First-principles data

## O1-NiO₂, Zn dopant on a Ni site, 16.7% Zn
r²SCAN+D3(BJ) results
remark: doubtful
unit cell dimension c: 4.347 angstrom

## tetragonal Os₂Si₂Y [I4/mmm, No. 139]
HSE06 results
theoretical energy gap: 0.00 eV

## Ag₃Al, (11-20) film, about 9 Å thick
r2SCAN results
electronic density of states near the Fermi level (within about 0.2 eV): 0.291 states/eV per atom

## tetragonal Ni₂RhSc₃ [P4/mmm, No. 123], (110) surface, 4.4 Å film
PET-OMat-S (machine-learned potential) results
surface formation energy: 1.24 J m-2

## orthorhombic Ta₇W [Cmmm, No. 65]
PBEsol results
volume: 17.4 Å³ per atom

## rhombohedral CoNiO₆Y₂ [R3̄, No. 148]
HSE06 results
theoretical largest E_g near the Fermi energy: 2.435 eV
theoretical ε(lowest unoccupied) − ε(highest occupied): 0.000 eV
maximum local spin moment: 1.247 Bohr magnetons

## tetragonal AgGa₂NaTe₄ [I4̄, No. 82]
HSE06 results
theoretical energy gap: 1.61 eV

## monoclinic Pb₃S₂Te₃Zn₂ [Cm, No. 8]
r2SCAN results
remark: doubtful
effective mass of electrons: 0.43 m0